## ordered Cd₀.₈₇₅Hg₀.₁₂₅S (P3m1)
r2SCAN meta-GGA results
lattice constant a: 4.168 Å
lattice constant c: 27.09 Å

## Co₈MoNbTa₂ (P3m1), neutral interstitial B atom (Bᵢ), 36 atoms/cell
DFT (PBEsol) results
density of states within about 0.4 eV of the Fermi level: 1.352 states/eV per atom
largest spin moment on one atom: 0.000 μB

## Co₂Cu₅ (I4/mmm)
MEAM (force field) results
shear modulus (Hill average): 57.24 GPa
Young's modulus (Hill average): 152.6 GPa
elastic constant C11: 249.9 GPa
elastic constant C12: 72.62 GPa
elastic constant C13: 131.4 GPa
elastic constant C33: 204.6 GPa

## Ti4Nb3Pt2, (10-10) film, about 8 Å thick (on the ordered crystal's own axes)
DFT (PBEsol) results
density of states within about 0.2 eV of the Fermi level: 0.946 states/eV per atom

## La₃Mg₄Sc (P4/mmm), Li-for-Mg substitution (Li_Mg) (9-fold site), 12.5% Li-doped
r2SCAN meta-GGA results
density of states within about 0.4 eV of the Fermi level: 1.039 states/eV per atom

## Cu₆NiSc₂ (100) (C2/m), film 10.9 angstroms in thickness
r2SCAN meta-GGA results
mean distance to the nearest neighbour: 2.483 Å
distance between the film's outermost nuclei: 10.41 Å
shortest distance between two atoms: 2.383 Å

## Cd₄SSeTe₂ (I4̄)
r2SCAN meta-GGA results
bulk modulus: 48 GPa

## InRh₂V₂ (I4/mmm)
DFT (PBEsol) results
remark: doubtful: the average over energy may be far from the value at the Fermi level itself, and can even change the other way
density of states within about 0.4 eV of the Fermi level: 0.815 states/eV per atom

## As₂CsKZn₂ (P3̄m1)
r2SCAN meta-GGA results
lattice constant a: 4.228 Å
lattice constant c: 11.03 Å

## CZr₃, (112̄0) thin film, roughly 8 Å in thickness, outermost Zr sites occupied by Ta
r2SCAN meta-GGA results
work function: 3.50 eV

## As₂In₅P₂Sb (010) (Cm), film 6.5 angstroms in thickness
HSE06 hybrid DFT results
ionization potential: 5.33 eV

## Ca₃GaO (Pm3̄m), In-for-Ga substitution (In_Ga), 1 in every 8 substituted
r²SCAN-L results
density of states within about 0.4 eV of the Fermi level: 0.544 states/eV per atom

## Sn3Ge2SiN8 (Cm), neutral Ge-on-Sn antisite (4-fold site), 28-atom cell
HSE06 hybrid DFT results
calculated widest gap near the Fermi level: 1.841 eV
calculated gap between filled and empty levels: 1.841 eV

## orthorhombic perovskite O₃ScV
PBEsol+DMFT results
largest lasting moment of a d shell in the paramagnet: 1.908 μB
largest instantaneous moment of a d shell: 2.135 μB

## Au₆CuPd (P4/mmm)
r2SCAN meta-GGA results
lattice constant a: 4.047 Å
lattice constant c: 8.047 Å

## BCoLaN (100) (P4/nmm), film 5.5 angstroms in thickness
DFT-LDA results
density of states within about 0.2 eV of the Fermi level: 0.479 states/eV per atom

## Be₃Ge₄MgP₈ (C2)
HSE06 hybrid DFT results
median energy of the optical transitions: 5.580 eV
energy of mixing from MgGeP2 and BeGeP2 in the I-42d structure: 41.27 meV/atom

## AlAuScZn, (110) thin film, roughly 9 Å in thickness, outermost Zn sites occupied by Hg
r2SCAN meta-GGA results
density of states within about 0.2 eV of the Fermi level: 0.361 states/eV per atom

## CuMg₄Ni₂Pd (C2/m)
MACE-MPA-0 (machine-learned potential) results
volume: 15.1 Å³ per atom

## AlC₂Zr₃ MAX phase
HISS results
density of states within about 0.4 eV of the Fermi level: 0.205 states/eV per atom

## rhombohedral IKO₃
r2SCAN meta-GGA results
lattice constant a: 6.232 Å
lattice constant c: 7.867 Å
density: 4.029 g/cm³
mean distance to the nearest neighbour: 2.044 Å
mean distance from I to its 3 nearest neighbours: 1.819 Å
expt.: IKO3 (P1): density = 3930 kg/m³ (305 K)

## Pt₂RhSn₄ (101̄1) (R3̄m), film 3.6 angstroms in thickness
HSE06 hybrid DFT results
calculated band gap: 0.00 eV

## Zr2PtGa2 (P4/mbm), (100) surface, 13.0 Å film
r2SCAN meta-GGA results
work function: 3.64 eV

## BiInS (C2/m), two-dimensional (2D) nanosheet, layer number N = 1
rVV10 results
hole mass (harmonic mean over directions): 0.151 m_e